DFT results

| Formula | Case | Theory | Remark | Result |
|---|---|---|---|---|
| a Si dangling bond (backed by two O and one Si) near the interface of SiO2 on Si(110) | 1.4 Å into the amorphous SiO2 from interface 1, total charge 0, reaction: Si-H + NH3 → Si-NH2 + H2 | r2SCAN | one path at one site in one model; an end point may not be fully relaxed; the path dips below its start; not checked against measurements | energy of the initial state relative to the neutral passivated site alone and NH3 in the gas 0.85 eV |
| Si dangling bond back-bonded to two Si and one O near the Al₂O₃/Si(001) interface | 0.6 Å into the Si from interface 1, the upper (001) face of Si against Al2O3, total charge 0, reaction: Si-H + NH3 → Si-NH2 + H2 | RPBE | one path at one site in one model; the bonds that change differ from those named; not checked against measurements | energy of the initial state relative to the neutral passivated site alone and NH3 in the gas 1.03 eV; energy of the transition state relative to the neutral passivated site alone and NH3 in the gas 1.91 eV |